First-principles data

DFT (r2SCAN) predicts that SrAcPd2 in Amm2 has a plasma frequency of 4.06 eV, a √⟨v_F²⟩ of 5.81 ×10⁵ m/s, a bulk resistivity × electron mean free path of 18.0 ×10⁻¹⁶ Ω m², a lowest plasma frequency ω_p of 3.70 eV, an ω_p,max of 4.52 eV and a resistivity–mean free path product along the best axis of 15.0 ×10⁻¹⁶ Ω m².
r²SCAN+U+rVV10 predicts that MnH2Br4 in P-1 has an average Bader volume of Mn of 12.4 Å^3, an average Bader volume of H of 4.7 Å^3 and an average Bader volume of Br of 35.5 Å^3.
DFT (r2SCAN) gives TiPdZn in I4mm an average Bader volume of Ti of 10.6 Å^3, an average Bader volume of Pd of 19.4 Å^3 and an average Bader volume of Zn of 14.7 Å^3.
DFT (r2SCAN) gives Co3S4 in C2/m an electron effective mass of 1.40 m_e.
r²SCAN+rVV10 predicts that C8H8Ag2CoN6O11 in P-1 has a magnetization M of 0.00 μ_B/atom.
r²SCAN+rVV10 predicts that NiGaTe2 in I-42d has a ratio of bulk to shear moduli (K/G) of 3.21, a longitudinal wave velocity of 3.63 km s⁻¹, a shear wave velocity of 1.70 km s⁻¹, a mean sound speed of 1.92 km s⁻¹, a Θ_D of 194 K and a glass limit of κ_lat of 0.45 W/m·K.
DFT (r2SCAN) predicts that Au2GaBi in C2/m has a magnitude of the Bi quadrupole coupling constant of 97.5 MHz and a highest NQR transition frequency for Bi of 15.7 MHz.
r²SCAN+U predicts that VSe2O6 in P4cc has a volume magnetization μ_0M of 0.047 T.
r²SCAN+rVV10 predicts that RbAgCdTe2 in I-4m2 has a Rb 4p orbital occupancy per atom of 6.0, a Rb 4p-band center vs. VBM (occupied states) of -11.52 eV, an Ag 4d orbital occupancy per atom of 9.9, an Ag 4d-band center vs. VBM (occupied states) of -3.92 eV, a Cd 4d orbital occupancy per atom of 10 and a Cd 4d-band center vs. VBM (occupied states) of -8.71 eV.
DFT (r2SCAN) gives YMgGa2 in P4/mmm a shortest Mg–Ga bond length of 3.03 angstrom and a shortest Y–Ga bond length of 3.03 angstrom.
r²SCAN+rVV10 predicts that Zr3IBr7 in P3m1 has a N_V (300 K) of 5e+20 per cm³, a separation of the two highest valence bands in the VBM spin channel of 1.93 eV and a depth of the opposite-spin valence-band top below the VBM of 0.10 eV.
DFT (r2SCAN) gives Na6GaP3 in P-1 an E_form of -0.54 eV per atom.